According to DFT-HSE06, migration of the H interstitial in zincite (zinc oxide) (path: the lowest for long-range travel, charge +1) (remark: a rival form or path lies close; not checked against measurements) has a migration volume (positive if pressure raises the barrier) of -3.7 Å³, a slope of the migration barrier with tensile biaxial strain in the (001) plane of -5 meV/%, a slope of the migration barrier with tensile strain under uniaxial stress along [100] (minimum over orientations) of -6 meV/% and a slope of the migration barrier with tensile strain under uniaxial stress along [100] (maximum over orientations) of 1 meV/%.
At the RPBE level, vacancy-assisted diffusion of substitutional Si on Ru sites in hcp ruthenium (#194) (path: the lowest for long-range travel) (remark: a rival form or path lies close; the same calculation in PBEsol missed its lab check) shows a migration volume (positive if pressure raises the barrier) of 2.2 Å³, a slope of the migration barrier with tensile biaxial strain in the (001) plane of -81 meV/%, a slope of the migration barrier with tensile strain under uniaxial stress along [100] (minimum over orientations) of -69 meV/% and a slope of the migration barrier with tensile strain under uniaxial stress along [100] (maximum over orientations) of 47 meV/%.
According to RPBE, F migration by the interstitial mechanism in hcp Co (P63/mmc) (path: the lowest for long-range travel) (remark: a rival form or path lies close; this method missed its lab check) has a migration volume (positive if pressure raises the barrier) of 0.0 Å³, a slope of the migration barrier with tensile biaxial strain in the (001) plane of 8 meV/%, a slope of the migration barrier with tensile strain under uniaxial stress along [100] (minimum over orientations) of -34 meV/% and a slope of the migration barrier with tensile strain under uniaxial stress along [100] (maximum over orientations) of 20 meV/%.
At the DFT-r2SCAN level, vacancy-assisted diffusion of substitutional Au on Ti sites in C54 titanium disilicide (#70) (path: the lowest for long-range travel along one line) (remark: a rival form or path lies close; not checked against measurements) shows a migration volume (positive if pressure raises the barrier) of 8.8 Å³, a slope of the migration barrier with tensile biaxial strain in the (001) plane of -127 meV/% and a slope of the migration barrier with tensile strain under uniaxial stress along [100] of -70 meV/%.
At the DFT-r2SCAN level, W migration by the interstitial mechanism in diamond cubic Si (Fd-3m) (path: the lowest for long-range travel, charge 0) (remark: a change of spin could lower the barrier; this method missed its lab check) shows a migration volume (positive if pressure raises the barrier) of 16.2 Å³, a slope of the migration barrier with tensile biaxial strain in the (001) plane (minimum over orientations) of -137 meV/%, a slope of the migration barrier with tensile biaxial strain in the (001) plane (maximum over orientations) of -99 meV/%, a slope of the migration barrier with tensile strain under uniaxial stress along [110] (minimum over orientations) of -80 meV/% and a slope of the migration barrier with tensile strain under uniaxial stress along [110] (maximum over orientations) of -12 meV/%.
At the DFT-PBEsol level, migration of the He interstitial in zinc-blende Si<sub>0.5</sub>Ge<sub>0.5</sub> (an ordered alloy, path: the lowest for long-range travel, charge 0) (remark: a rival form or path lies close; not checked against measurements) shows a migration volume (positive if pressure raises the barrier) of 2.5 Å³, a slope of the migration barrier with tensile biaxial strain in the (001) plane of -15 meV/%, a slope of the migration barrier with tensile strain under uniaxial stress along [110] (minimum over orientations) of -26 meV/% and a slope of the migration barrier with tensile strain under uniaxial stress along [110] (maximum over orientations) of 11 meV/%.
According to DFT-HSE06, vacancy-assisted diffusion of substitutional N on O sites in A-type lanthana (path: the lowest for long-range travel within one plane, charge -1) (remark: a rival form or path lies close; not checked against measurements) has a migration volume (positive if pressure raises the barrier) of 3.8 Å³, a slope of the migration barrier with tensile biaxial strain in the (001) plane of 25 meV/%, a slope of the migration barrier with tensile strain under uniaxial stress along [100] (minimum over orientations) of -5 meV/% and a slope of the migration barrier with tensile strain under uniaxial stress along [100] (maximum over orientations) of 23 meV/%.
According to DFT-HSE06, S migration by the interstitial mechanism in HfO2 (Pca21) (path: the lowest for long-range travel along one line, charge +2) (remark: a rival form or path lies close; not checked against measurements) has a migration volume (positive if pressure raises the barrier) of 4.4 Å³, a slope of the migration barrier with tensile biaxial strain in the (001) plane of -161 meV/% and a slope of the migration barrier with tensile strain under uniaxial stress along [100] of -133 meV/%.
At the DFT-PBEsol level, migration of the Ag interstitial in diamond (carbon) (path: the lowest for long-range travel, charge +1) (remark: the same calculation in r2SCAN missed its lab check) shows a migration volume (positive if pressure raises the barrier) of 0.2 Å³, a slope of the migration barrier with tensile biaxial strain in the (001) plane of -9 meV/%, a slope of the migration barrier with tensile strain under uniaxial stress along [110] (minimum over orientations) of -343 meV/% and a slope of the migration barrier with tensile strain under uniaxial stress along [110] (maximum over orientations) of 338 meV/%.
At the DFT-r2SCAN level, vacancy-assisted diffusion of substitutional S on O sites in bixbyite indium(III) oxide (#206) (path: the lowest for long-range travel, charge +2) (remark: a rival form or path lies close; not checked against measurements) shows a migration volume (positive if pressure raises the barrier) of 8.4 Å³, a slope of the migration barrier with tensile biaxial strain in the (001) plane (minimum over orientations) of -136 meV/%, a slope of the migration barrier with tensile biaxial strain in the (001) plane (maximum over orientations) of -45 meV/%, a slope of the migration barrier with tensile strain under uniaxial stress along [110] (minimum over orientations) of -113 meV/% and a slope of the migration barrier with tensile strain under uniaxial stress along [110] (maximum over orientations) of 42 meV/%.
According to DFT-PBEsol, vacancy-assisted diffusion of substitutional Zn on Rh sites in rhodium metal (Rh) (#225) (path: the lowest for long-range travel) (remark: a rival form or path lies close; this method missed its lab check) has a migration volume (positive if pressure raises the barrier) of 1.9 Å³, a slope of the migration barrier with tensile biaxial strain in the (111) plane (minimum over orientations) of -68 meV/%, a slope of the migration barrier with tensile biaxial strain in the (111) plane (maximum over orientations) of -41 meV/%, a slope of the migration barrier with tensile strain under uniaxial stress along [100] (minimum over orientations) of -114 meV/% and a slope of the migration barrier with tensile strain under uniaxial stress along [100] (maximum over orientations) of 36 meV/%.
At the DFT-HSE06 level, migration of the Br interstitial in sapphire (aluminum oxide) (path: the lowest for long-range travel, charge +1) (remark: a rival form or path lies close; not checked against measurements) shows a migration volume (positive if pressure raises the barrier) of -1.0 Å³, a slope of the migration barrier with tensile biaxial strain in the (001) plane of 225 meV/%, a slope of the migration barrier with tensile strain under uniaxial stress along [100] (minimum over orientations) of 0 meV/% and a slope of the migration barrier with tensile strain under uniaxial stress along [100] (maximum over orientations) of 225 meV/%.
At the DFT-r2SCAN level, vacancy-assisted diffusion of substitutional Mg on W sites in bcc tungsten (path: the lowest for long-range travel) (remark: the same calculation in PBEsol missed its lab check) shows a migration volume (positive if pressure raises the barrier) of 0.9 Å³, a slope of the migration barrier with tensile biaxial strain in the (110) plane (minimum over orientations) of -92 meV/%, a slope of the migration barrier with tensile biaxial strain in the (110) plane (maximum over orientations) of 53 meV/%, a slope of the migration barrier with tensile strain under uniaxial stress along [100] (minimum over orientations) of -10 meV/% and a slope of the migration barrier with tensile strain under uniaxial stress along [100] (maximum over orientations) of -5 meV/%.
At the RPBE level, vacancy-assisted diffusion of substitutional Ge on Ti sites in alpha-titanium (#194) (path: the lowest for long-range travel within one plane) (remark: a rival form or path lies close; the same calculation in PBEsol missed its lab check) shows a migration volume (positive if pressure raises the barrier) of 3.4 Å³, a slope of the migration barrier with tensile biaxial strain in the (001) plane of -74 meV/%, a slope of the migration barrier with tensile strain under uniaxial stress along [100] (minimum over orientations) of -56 meV/% and a slope of the migration barrier with tensile strain under uniaxial stress along [100] (maximum over orientations) of 45 meV/%.
According to DFT-PBEsol, migration of the F interstitial in gold (Au) (#225) (path: the lowest for long-range travel) (remark: this method missed its lab check) has a migration volume (positive if pressure raises the barrier) of -0.6 Å³, a slope of the migration barrier with tensile biaxial strain in the (111) plane (minimum over orientations) of -34 meV/%, a slope of the migration barrier with tensile biaxial strain in the (111) plane (maximum over orientations) of 16 meV/% and a slope of the migration barrier with tensile strain under uniaxial stress along [100] of 0 meV/%.
According to DFT-r2SCAN, vacancy-assisted diffusion of substitutional S on N sites in wurtzite aluminum nitride (#186) (path: the lowest for long-range travel within one plane, charge +2) (remark: the pair may not be bound; a rival form or path lies close; a doubtful electronic state; not checked against measurements) has a migration volume (positive if pressure raises the barrier) of 2.5 Å³, a slope of the migration barrier with tensile biaxial strain in the (001) plane of -47 meV/%, a slope of the migration barrier with tensile strain under uniaxial stress along [100] (minimum over orientations) of -78 meV/% and a slope of the migration barrier with tensile strain under uniaxial stress along [100] (maximum over orientations) of 97 meV/%.
According to RPBE, vacancy-assisted diffusion of substitutional Ti on Ag sites in 3C-silver (path: the lowest for long-range travel) (remark: a rival form or path lies close; the same calculation in PBEsol missed its lab check) has a migration volume (positive if pressure raises the barrier) of 2.1 Å³, a slope of the migration barrier with tensile biaxial strain in the (111) plane (minimum over orientations) of -20 meV/%, a slope of the migration barrier with tensile biaxial strain in the (111) plane (maximum over orientations) of -2 meV/%, a slope of the migration barrier with tensile strain under uniaxial stress along [100] (minimum over orientations) of -51 meV/% and a slope of the migration barrier with tensile strain under uniaxial stress along [100] (maximum over orientations) of 23 meV/%.
At the DFT-r2SCAN level, migration of the B interstitial in zinc-blende gallium arsenide (path: the lowest for long-range travel, charge -1) (remark: a rival form or path lies close; this method missed its lab check) shows a migration volume (positive if pressure raises the barrier) of 1.9 Å³, a slope of the migration barrier with tensile biaxial strain in the (001) plane (minimum over orientations) of -37 meV/%, a slope of the migration barrier with tensile biaxial strain in the (001) plane (maximum over orientations) of 31 meV/%, a slope of the migration barrier with tensile strain under uniaxial stress along [110] (minimum over orientations) of -34 meV/% and a slope of the migration barrier with tensile strain under uniaxial stress along [110] (maximum over orientations) of 24 meV/%.
According to DFT-HSE06, migration of the Ag interstitial in ordered Hf<sub>0.5</sub>Zr<sub>0.5</sub>O<sub>2</sub> (#7) (an ordered alloy, path: the lowest for long-range travel along one line, charge +2) (remark: a rival form or path lies close; not checked against measurements) has a migration volume (positive if pressure raises the barrier) of 4.3 Å³.
According to DFT-HSE06, migration of the Mn interstitial in hexagonal gallium nitride (path: the lowest for long-range travel within one plane, charge +2) (remark: a rival form or path lies close; not checked against measurements) has a migration volume (positive if pressure raises the barrier) of 4.7 Å³.
At the DFT-HSE06 level, Ag migration by the interstitial mechanism in 4H-SiC (P63mc) (path: the lowest for long-range travel within one plane, charge +1) (remark: a rival form or path lies close; not checked against measurements) shows a migration volume (positive if pressure raises the barrier) of 1.6 Å³, a slope of the migration barrier with tensile biaxial strain in the (001) plane of 73 meV/%, a slope of the migration barrier with tensile strain under uniaxial stress along [100] (minimum over orientations) of 17 meV/% and a slope of the migration barrier with tensile strain under uniaxial stress along [100] (maximum over orientations) of 51 meV/%.
At the DFT-r2SCAN level, vacancy-assisted diffusion of substitutional S on N sites in beta-silicon nitride (path: the lowest for long-range travel, charge +2) (remark: a rival form or path lies close; not checked against measurements) shows a migration volume (positive if pressure raises the barrier) of 2.5 Å³, a slope of the migration barrier with tensile biaxial strain in the (001) plane of -215 meV/%, a slope of the migration barrier with tensile strain under uniaxial stress along [100] (minimum over orientations) of -257 meV/% and a slope of the migration barrier with tensile strain under uniaxial stress along [100] (maximum over orientations) of 155 meV/%.
According to RPBE, vacancy-assisted diffusion of substitutional Zr on Al sites in fcc aluminum (path: the lowest for long-range travel) (remark: the same calculation in PBEsol missed its lab check) has a migration volume (positive if pressure raises the barrier) of -0.8 Å³, a slope of the migration barrier with tensile biaxial strain in the (111) plane (minimum over orientations) of -7 meV/%, a slope of the migration barrier with tensile biaxial strain in the (111) plane (maximum over orientations) of 15 meV/%, a slope of the migration barrier with tensile strain under uniaxial stress along [100] (minimum over orientations) of -83 meV/% and a slope of the migration barrier with tensile strain under uniaxial stress along [100] (maximum over orientations) of 43 meV/%.
At the DFT-r2SCAN level, migration of the N interstitial in bcc niobium (path: the lowest for long-range travel) (remark: an unconfirmed saddle; the same calculation in PBEsol missed its lab check) shows a migration volume (positive if pressure raises the barrier) of 2.4 Å³, a slope of the migration barrier with tensile biaxial strain in the (110) plane (minimum over orientations) of -35 meV/%, a slope of the migration barrier with tensile biaxial strain in the (110) plane (maximum over orientations) of 34 meV/%, a slope of the migration barrier with tensile strain under uniaxial stress along [100] (minimum over orientations) of -32 meV/% and a slope of the migration barrier with tensile strain under uniaxial stress along [100] (maximum over orientations) of 41 meV/%.
According to DFT-PBEsol, migration of the Ti interstitial in CuAu-I ordered In<sub>0.5</sub>Ga<sub>0.5</sub>As (an ordered alloy, path: the lowest for long-range travel within one plane, charge +2) (remark: a rival form or path lies close; not checked against measurements) has a migration volume (positive if pressure raises the barrier) of 12.8 Å³, a slope of the migration barrier with tensile biaxial strain in the (001) plane of -26 meV/%, a slope of the migration barrier with tensile strain under uniaxial stress along [100] of the tetragonal cell (minimum over orientations) of -23 meV/% and a slope of the migration barrier with tensile strain under uniaxial stress along [100] of the tetragonal cell (maximum over orientations) of -1 meV/%.
At the RPBE level, Co migration by the vacancy mechanism in fcc Ir (Fm-3m) (path: the lowest for long-range travel, on Ir's site, paired with a vacancy of Ir) (remark: the same calculation in PBEsol missed its lab check) shows a migration volume (positive if pressure raises the barrier) of 2.6 Å³, a slope of the migration barrier with tensile biaxial strain in the (111) plane (minimum over orientations) of -119 meV/%, a slope of the migration barrier with tensile biaxial strain in the (111) plane (maximum over orientations) of -59 meV/%, a slope of the migration barrier with tensile strain under uniaxial stress along [100] (minimum over orientations) of -128 meV/% and a slope of the migration barrier with tensile strain under uniaxial stress along [100] (maximum over orientations) of 29 meV/%.